DFT results

crystal	space group	method	remark	heat of formation [eV atom⁻¹]
Sn2Te	Cmcm	LDA	-	0.0
ZnHg2SSe2	Cmc21	PBEsol	-	-0.4
CaFeGe2	Cmcm	PBEsol	-	-0.4
C8H6S2	P21/c	r²SCAN+D3(BJ)	-	0.0
FeCo6Ga3	P21/m	PBEsol	-	-0.2
HfTa5C3Ge3	P3m1	PBEsol	-	0.2
RbEuSe2	R-3m	r2SCAN	-	-1.8
Cu3PTe4	I-42m	r2SCAN	-	0.0
U2Fe2Ga	P4/mbm	PET-OMat-S (machine-learned potential)	-	-0.2
Zr4WC4	I4/m	HSE06	-	-0.8
Hf3Ta2N5	C2/m	LAK	doubtful: it includes the strain energy of another functional's geometry	-1.4
Ca4Ag4Bi3Sb	I4mm	LDA	-	-0.6
HfZrGe2O8	Cm	SevenNet-0 (machine-learned potential)	-	-2.5
Ta3CrAl2C2	P3m1	RPA@r²SCAN	doubtful: it includes the strain energy of another functional's geometry	-0.5
Ta2W3Mo2	R-3m	r2SCAN	-	-0.1
BaCa2AlO4F	I4/mcm	r2SCAN	-	-3.4